r2SCAN+rVV10 gives the reaction In(CH3)3(g) → In(CH3)2* + CH3* (dissociative adsorption) at the two atoms of one dimer (bare Si and bare Si) on (001)-oriented Si with an otherwise H-saturated 2×1 surface reconstruction (in-plane supercell area of 2.36 nm²) a surface-normal dipole change per cell (outward positive), from the surface before the step to the adsorbed products of 0.32 e Å.